Calculated properties

Cu4Ni3 [C2/m, no. 12] | r2SCAN+rVV10 | calculated band gap 0.00 eV
Al3CuRu2 [P4/nmm, no. 129], (100) slab, 6.3 Å slab | PBEsol | work function 4.88 eV
Hf2MnIr [Fm-3m], Cu substituting for Ir, 1 in 8 | HSE06 | density of states within about 0.4 eV of the Fermi level 0.238 states/eV per atom
Mg2SiO4 [Fd-3m], Ir substituting for Mg, 1 in 8 | PBEsol (remark: doubtful: the moment doesn't fit the electron count, so bands are partly filled on this k-mesh) | calculated widest gap near the Fermi level 1.150 eV | calculated gap between filled and empty levels 0.000 eV [lab value: undoped Mg2SiO4 (forsterite, olivine, Pnma): band gap 8.8 eV (approximate)]